Calculated properties

H$_4$MgNa$_2$ in I4/mmm, #139; PET-OMat-S+D3(BJ) (machine-learned potential); Hill-averaged shear modulus G$_H$ 24.11 GPa; VRH Young's modulus 58.24 GPa; second-order elastic constant C$_{11}$ 66.97 GPa; second-order elastic constant C$_{12}$ 12.90 GPa; second-order elastic constant C$_{13}$ 18.92 GPa; second-order elastic constant C$_{33}$ 63.36 GPa
AgCo$_4$CuNi$_6$ in I4/mmm, #139; EAM (force field); Hill-averaged shear modulus G$_H$ 55.86 GPa; VRH Young's modulus 148.2 GPa; highest zone-center phonon frequency of the computed cell 302.9 cm-1; enthalpy of mixing ΔH$_{mix}$ from the P4/mmm end members Co$_2$Ni$_3$Cu and Co$_2$Ni$_3$Ag 8.722 meV per atom; Poisson's ratio (Voigt–Reuss–Hill average) 0.327; isotropic aggregate V$_P$ 4.917 km s⁻¹
CdF$_3$In in Pm$\bar{3}$m, #221; PET-MAD-S 1.6 (machine-learned potential); Hill-averaged shear modulus G$_H$ 19.45 GPa; VRH Young's modulus 53.47 GPa; second-order elastic constant C$_{11}$ 127.8 GPa; second-order elastic constant C$_{12}$ 42.47 GPa; second-order elastic constant C$_{44}$ 10.78 GPa; Poisson's ratio (Voigt–Reuss–Hill average) 0.374
Na3BiS4 in I-42m; DFT-PBEsol; Hill-averaged shear modulus G$_H$ 4.65 GPa; VRH Young's modulus 13.02 GPa; second-order elastic constant C$_{11}$ 28.34 GPa; second-order elastic constant C$_{12}$ 20.33 GPa; second-order elastic constant C$_{13}$ 20.52 GPa
Cd$_2$HgMg$_3$Te$_6$ in P3m1, #156; PET-MAD-S 1.6 (machine-learned potential); Hill-averaged shear modulus G$_H$ 13.59 GPa; VRH Young's modulus 36.33 GPa; second-order elastic constant C$_{11}$ 56.71 GPa; second-order elastic constant C$_{12}$ 29.91 GPa; second-order elastic constant C$_{13}$ 24.05 GPa; second-order elastic constant C$_{33}$ 63.25 GPa
O$_3$RuTi in R$\bar{3}$, #148; MACE-MPA-0 (machine-learned potential) (remark: doubtful: it relaxed to a cell whose proportions differ from the given one's by over 8%); Hill-averaged shear modulus G$_H$ 35.12 GPa; VRH Young's modulus 99.30 GPa; second-order elastic constant C$_{11}$ 254.7 GPa; second-order elastic constant C$_{12}$ 202.1 GPa; second-order elastic constant C$_{13}$ 154.9 GPa; second-order elastic constant C$_{33}$ 218.2 GPa
Ag$_8$B$_3$C in Pm$\bar{3}$m, #221; PET-OMAD-S (machine-learned potential); Hill-averaged shear modulus G$_H$ 44.49 GPa; VRH Young's modulus 120.3 GPa; highest zone-center phonon frequency of the computed cell 364.3 cm-1; Poisson's ratio (Voigt–Reuss–Hill average) 0.352; isotropic aggregate V$_P$ 4.672 km s⁻¹; transverse acoustic velocity v$_T$ in polycrystalline form 2.232 km s⁻¹
AgInRh$_2$ in P4/mmm, #123; PET-OMat-S (machine-learned potential); Hill-averaged shear modulus G$_H$ 42.66 GPa; VRH Young's modulus 116.3 GPa; second-order elastic constant C$_{11}$ 162.2 GPa; second-order elastic constant C$_{12}$ 141.3 GPa; second-order elastic constant C$_{13}$ 127.0 GPa; second-order elastic constant C$_{33}$ 161.3 GPa
ordered Pb$_2$CdSe$_{2.5}$Te$_{0.5}$ in P$\bar{3}$m1, #164; DFT-PBEsol; Hill-averaged shear modulus G$_H$ 26.21 GPa; VRH Young's modulus 68.17 GPa; second-order elastic constant C$_{11}$ 88.94 GPa; second-order elastic constant C$_{12}$ 37.98 GPa; second-order elastic constant C$_{13}$ 44.02 GPa
AlLaO$_8$Ta$_2$ in Imm2, #44; PET-OMat-S (machine-learned potential); Hill-averaged shear modulus G$_H$ 47.06 GPa; VRH Young's modulus 127.3 GPa; Poisson's ratio (Voigt–Reuss–Hill average) 0.353; isotropic aggregate V$_P$ 5.539 km s⁻¹; transverse acoustic velocity v$_T$ in polycrystalline form 2.639 km s⁻¹; Θ$_D$ (elastic) 371.8 K
MgO$_3$Zn$_2$ in P3m1, #156; PET-OMAD-S (machine-learned potential); Hill-averaged shear modulus G$_H$ 41.49 GPa; VRH Young's modulus 112.8 GPa; second-order elastic constant C$_{11}$ 208.5 GPa; second-order elastic constant C$_{12}$ 106.6 GPa; second-order elastic constant C$_{13}$ 89.26 GPa; second-order elastic constant C$_{33}$ 216.7 GPa
O$_8$SnSr$_4$Ti in C2/m, #12; rigid-ion Morse (force field) (remark: doubtful); Hill-averaged shear modulus G$_H$ 57.74 GPa; VRH Young's modulus 148.3 GPa; highest zone-center phonon frequency of the computed cell 857.7 cm-1; Poisson's ratio (Voigt–Reuss–Hill average) 0.284; isotropic aggregate V$_P$ 6.008 km s⁻¹; transverse acoustic velocity v$_T$ in polycrystalline form 3.297 km s⁻¹
PbPtWO6 in P312; PET-OMAD-S (machine-learned potential); Hill-averaged shear modulus G$_H$ 36.54 GPa; VRH Young's modulus 97.94 GPa; second-order elastic constant C$_{11}$ 184.4 GPa; second-order elastic constant C$_{12}$ 101.4 GPa; second-order elastic constant C$_{13}$ 75.57 GPa; second-order elastic constant C$_{33}$ 104.2 GPa
ordered Mg$_{0.2}$Zn$_{0.8}$Se in I$\bar{4}$, #82; PET-OMAD-S (machine-learned potential); Hill-averaged shear modulus G$_H$ 24.43 GPa; VRH Young's modulus 64.27 GPa; second-order elastic constant C$_{11}$ 84.46 GPa; second-order elastic constant C$_{12}$ 41.25 GPa; second-order elastic constant C$_{13}$ 48.09 GPa; second-order elastic constant C$_{33}$ 78.65 GPa
Sn$_4$Ta$_3$V in Amm2, #38; PET-OMat-S (machine-learned potential); Hill-averaged shear modulus G$_H$ 32.22 GPa; VRH Young's modulus 86.59 GPa; highest zone-center phonon frequency of the computed cell 198.2 cm-1; enthalpy of mixing ΔH$_{mix}$ from the I4/mmm end members VSn and TaSn 19.63 meV per atom; Poisson's ratio (Voigt–Reuss–Hill average) 0.344; isotropic aggregate V$_P$ 3.682 km s⁻¹
Al$_4$Pd$_5$Sc in P4/mmm, #123; PET-OMat-S (machine-learned potential); Hill-averaged shear modulus G$_H$ 45.91 GPa; VRH Young's modulus 123.9 GPa; second-order elastic constant C$_{11}$ 164.4 GPa; second-order elastic constant C$_{12}$ 120.6 GPa; second-order elastic constant C$_{13}$ 119.8 GPa; second-order elastic constant C$_{33}$ 183.8 GPa
Br$_3$ClCsCu$_2$Tl in P1, #1; PET-OMAD-S (machine-learned potential); Hill-averaged shear modulus G$_H$ 3.83 GPa; VRH Young's modulus 10.15 GPa; highest zone-center phonon frequency of the computed cell 361.9 cm-1; enthalpy of mixing ΔH$_{mix}$ from the I222 end members CsTlCu$_2$Cl$_4$ and CsTlCu$_2$Br$_4$ -2.33 meV per atom; Poisson's ratio (Voigt–Reuss–Hill average) 0.326; isotropic aggregate V$_P$ 1.774 km s⁻¹
Al$_5$As$_6$BiIn$_2$ in R3m, #160; PET-OMAD-S (machine-learned potential); Hill-averaged shear modulus G$_H$ 25.88 GPa; VRH Young's modulus 67.62 GPa; second-order elastic constant C$_{11}$ 95.21 GPa; second-order elastic constant C$_{12}$ 41.93 GPa; second-order elastic constant C$_{13}$ 34.53 GPa; second-order elastic constant C$_{33}$ 112.4 GPa
ordered In$_{0.75}$Al$_{0.25}$Sb$_{0.25}$As$_{0.75}$ in Pmm2, #25; PET-OMAD-S (machine-learned potential); Hill-averaged shear modulus G$_H$ 25.81 GPa; VRH Young's modulus 66.63 GPa; Poisson's ratio (Voigt–Reuss–Hill average) 0.291; empirically predicted hardness H$_V$ 3.897 GPa; isotropic aggregate V$_P$ 4.080 km s⁻¹; transverse acoustic velocity v$_T$ in polycrystalline form 2.216 km s⁻¹
AuGaHg$_2$Te$_4$ in I$\bar{4}$2m, #121; DFT-PBEsol; Hill-averaged shear modulus G$_H$ 16.78 GPa; VRH Young's modulus 45.08 GPa; second-order elastic constant C$_{11}$ 61.31 GPa; second-order elastic constant C$_{12}$ 41.42 GPa; second-order elastic constant C$_{13}$ 41.37 GPa; second-order elastic constant C$_{33}$ 60.83 GPa
LiRuSiTa in F$\bar{4}$3m, #216; PET-OMat-S (machine-learned potential); Hill-averaged shear modulus G$_H$ 100.9 GPa; VRH Young's modulus 256.1 GPa; second-order elastic constant C$_{11}$ 271.0 GPa; second-order elastic constant C$_{12}$ 141.9 GPa; second-order elastic constant C$_{44}$ 136.2 GPa; Poisson's ratio (Voigt–Reuss–Hill average) 0.269
CuRuZn in P4/nmm, #129; PET-MAD-S 1.6 (machine-learned potential); Hill-averaged shear modulus G$_H$ 66.04 GPa; VRH Young's modulus 173.4 GPa; second-order elastic constant C$_{11}$ 268.2 GPa; second-order elastic constant C$_{12}$ 88.87 GPa; second-order elastic constant C$_{13}$ 144.0 GPa; second-order elastic constant C$_{33}$ 149.8 GPa
CuKMgS$_2$ in P2/c, #13; SevenNet-0 (machine-learned potential); Hill-averaged shear modulus G$_H$ 7.75 GPa; VRH Young's modulus 20.87 GPa; Poisson's ratio (Voigt–Reuss–Hill average) 0.347; isotropic aggregate V$_P$ 3.540 km s⁻¹; transverse acoustic velocity v$_T$ in polycrystalline form 1.715 km s⁻¹; Θ$_D$ (elastic) 198.7 K
MgHfPd2 in Fm-3m; PET-OMAD-S (machine-learned potential); Hill-averaged shear modulus G$_H$ 43.12 GPa; VRH Young's modulus 116.7 GPa; second-order elastic constant C$_{11}$ 171.3 GPa; second-order elastic constant C$_{12}$ 112.2 GPa; second-order elastic constant C$_{44}$ 55.55 GPa; Poisson's ratio (Voigt–Reuss–Hill average) 0.353